F at the Rh(111)/α-quartz SiO2(0001) coincidence interface with O-terminated SiO2, most stable site, solute coverage 1 atom per 0.81 nm², 13:4 coincidence cell, 13.9° rotation, SiO2 strained -1.5% and -1.5% / r2SCAN (remark: an idealized interface, with no sites tried inside the SiO2; a lower, rearranged form isn't counted) / nearest Rh neighbor distance of the F solute: 2.02 Å / nearest O neighbor distance of the F solute: 2.52 Å / nearest Si neighbor distance of the F solute: 2.69 Å / Bader charge of the fluorine solute: -0.64 e / volume of the Voronoi polyhedron around the F solute: 14.8 Å^3
reaction Cu(dmap)2* → Cu(CH3N(CH3)CH2C(CH3)O)(dmap)* + H* on Al-terminated θ-CuAl2(001) precovered with 5.5 CH3 per nm², 1.83 nm² cell, dmap: 1-dimethylamino-2-propoxide / harmonic transition-state theory on RPBE//rev-vdW-DF2 (remark: the surface itself rearranges; the layer rearranges into a higher form than its reference, and a lower one may exist; may be too fast, as any rise to the separated fragments isn't counted) / log10 of the forward rate constant in s⁻¹ at 200 °C: -6.3 / log10 of the forward rate constant in s⁻¹ at 300 °C: -2.9 / log10 of the forward rate constant in s⁻¹ at 400 °C: -0.5 / log10 of the reactive sticking probability at 300 °C, assuming no blocking by the layer: -18.3
Si3N4 on polar GaN surfaces, N atom (bonded to 3 Si at 1.66 to 1.78 Å; 2.6 Å from the defect's centre; 4.5 Å into the amorphous Si3N4 from the interface at the Ga face (0001) of GaN) at an N vacancy (charge +1; 5.5 Å into the amorphous Si3N4 from the interface at the Ga face (0001) of GaN) in a stack / r2SCAN ΔSCF on HSE06 geometries (remark: atoms' shifts narrowly missed their lab check; one small model of the interface; includes this model's interface dipole) / N 1s core-level shift (CLS) from the mean binding energy inside the GaN in the absence of the defect: 0.09 eV
atomic H adsorbed on GaAs(110), with one OH on each top Ga and one H on each top As, coverage 0.74 per nm², reacted: OH2 (with OH from the surface, unbound) / RPBE-D3//r2SCAN+rVV10 (remark: not checked against measurements; the surface is metastable, as it has a lower form; other products may be lower) / reactive adsorption energy from the gas (negative if exothermic): -1.62 eV